DFT results

LDA gives Hf₂N₆NbV₃ (#187) (remark: doubtful: it includes the strain energy of another functional's geometry) a formation energy of -1.58 eV/atom.
r2SCAN gives Ag₂BO₄Sc (#82) a formation energy of -1.96 eV/atom.
PBEsol predicts that PVZr (#139) has a formation energy of -1.19 eV/atom.
PBEsol predicts that silicon(IV) oxide (SiO₂) (#20) has a formation energy of -2.85 eV/atom. As measured, SiO2 (alpha quartz, P3121) has a formation enthalpy of -910.94 kJ/mol.